Calculated properties

Crystal & Case & Method & Remark & Result \\
\hline
nitrogen at a Σ13 (510)[001] symmetrical tilt grain boundary in body-centered cubic molybdenum & interstitial solute, 1.32×10¹⁴ atoms/cm² & PBEsol + Landauer transport & the same calculation in r2SCAN missed its lab check on pure metals' clean boundaries; may not be converged & specific resistance added to the clean boundary's 0.062 fΩ m²; specific resistance 0.623 fΩ m²; mean electron reflection probability 44.2 %; Landauer conductance per area 0.7096 ×10¹⁵ S/m² \\
S at the Σ7 (321)[-111] symmetric tilt grain boundary in fcc Ir & substituting for Ir, 1.21 solute atoms per nm² & PBEsol + Landauer transport & the same calculation in r2SCAN missed its lab check on pure metals' clean boundaries; may not be converged & specific resistance added to the clean boundary's 0.010 fΩ m²; specific resistance 0.733 fΩ m²; mean electron reflection probability 59.7 %; Landauer conductance per area 0.8142 ×10¹⁵ S/m² \\
N in an interstitial site of the Σ3 (112)[1$\bar{1}$0] symmetric tilt boundary of CsCl-type NiAl & solute coverage 1.24 atoms/nm² & PBEsol + Landauer transport & the same calculation in r2SCAN missed its lab check on pure metals' clean boundaries & specific resistance added to the clean boundary's 0.188 fΩ m²; specific resistance 0.469 fΩ m²; mean electron reflection probability 33.0 %; Landauer conductance per area 0.7039 ×10¹⁵ S/m² \\
interstitial O at the asymmetric 31° grain boundary (-5 -3 4)/(-3 2 1) in θ-CuAl2 & site ranked 12 of 88 from the most stable by a learned potential, 0.91 solute atoms per nm² & r2SCAN + Landauer transport & this method missed its lab check on pure metals' clean boundaries & specific resistance added to the clean boundary's 0.053 fΩ m²; specific resistance 1.05 fΩ m²; mean electron reflection probability (incident from the (-5 -3 4) grain) 50.7 %; mean electron reflection probability (incident from the (-3 2 1) grain) 49.1 %; Landauer conductance per area 0.4744 ×10¹⁵ S/m² \\
Si guest atoms at the symmetric (10$\bar{1}$2)[1$\bar{2}$10] tilt boundary of hcp Ru & substitutional at Ru site, 5.84 solute atoms/nm² & PBEsol + Landauer transport & the same calculation in r2SCAN missed its lab check on pure metals' clean boundaries; may not be converged & specific resistance added to the clean boundary's 0.019 fΩ m²; specific resistance 0.563 fΩ m²; mean electron reflection probability 49.4 %; Landauer conductance per area 0.8773 ×10¹⁵ S/m² \\
silicon at the Σ5 [001](210) symmetrical tilt grain boundary in fcc rhodium & substitutional at Rh site, 6.19 solute atoms/nm² & LAK + Landauer transport & the same calculation in r2SCAN missed its lab check on pure metals' clean boundaries; the solute changed the boundary's structure; may not be converged & specific resistance added to the clean boundary's 0.188 fΩ m²; specific resistance 0.490 fΩ m²; mean electron reflection probability 53.8 %; Landauer conductance per area 1.098 ×10¹⁵ S/m² \\
Mo-substituted (112)[1$\bar{1}$0] STGB (Si site) of C11b MoSi$_2$ & solute coverage 1.22 atoms/nm² & r2SCAN + Landauer transport & this method missed its lab check on pure metals' clean boundaries; may not be converged; sensitive to the cell, as the crystal has few channels & specific resistance added to the clean boundary's -4.6 fΩ m²; specific resistance 10.3 fΩ m²; mean electron reflection probability 57.1 %; Landauer conductance per area 0.05563 ×10¹⁵ S/m² \\
Al at the Σ5 (001) twist grain boundary in fcc Cu & substituting for Cu, 3.13 solute atoms per nm² & PBEsol + Landauer transport & the same calculation in r2SCAN missed its lab check on pure metals' clean boundaries; may not be converged & specific resistance added to the clean boundary's 0.036 fΩ m²; specific resistance 0.197 fΩ m²; mean electron reflection probability 17.9 %; Landauer conductance per area 0.9115 ×10¹⁵ S/m² \\
phosphorus on the Sc sublattice at the Σ5 (210)[001] symmetric tilt grain boundary in L1₂-ordered Al$_3$Sc & solute coverage 0.89 atoms/nm² & PBEsol + Landauer transport & the same calculation in r2SCAN missed its lab check on pure metals' clean boundaries; may not be converged & specific resistance added to the clean boundary's 0.4 fΩ m²; specific resistance 1.88 fΩ m²; mean electron reflection probability 52.1 %; Landauer conductance per area 0.2770 ×10¹⁵ S/m² \\
S at the 52.2° Σ75 (3 $\bar{4}$ 0)/(2 $\bar{1}$1 10) asymmetric GB in bcc W & lowest-energy configuration found, 2.66 solute atoms/nm² & PBEsol + Landauer transport & the same calculation in r2SCAN missed its lab check on pure metals' clean boundaries & specific resistance added to the clean boundary's 0.22 fΩ m²; specific resistance 1.69 fΩ m²; mean electron reflection probability (incident from the (3 -4 0) grain) 59.9 %; mean electron reflection probability (incident from the (2 -11 10) grain) 60.5 %; Landauer conductance per area 0.3554 ×10¹⁵ S/m² \\
Al substituting for Ru at the asymmetric 35.4° grain boundary (1 -4 1)/(-11 -4 5) (Σ27) in CsCl-type RuAl & lowest arrangement found, 3.53 antisite atoms per nm² & r2SCAN + Landauer transport & this method missed its lab check on pure metals' clean boundaries; includes any change in the boundary's own structure & specific resistance added to the clean boundary's 0.114 fΩ m² \\
Sn-for-Ni substitution at the (110) twin boundary of MnP-structure NiSi & solute coverage 2.94 atoms/nm² & r2SCAN + Landauer transport & this method missed its lab check on pure metals' clean boundaries; the solute changed the boundary's structure; may not be converged & specific resistance added to the clean boundary's 0.44 fΩ m²; specific resistance 1.61 fΩ m²; mean electron reflection probability 49.4 %; Landauer conductance per area 0.3061 ×10¹⁵ S/m² \\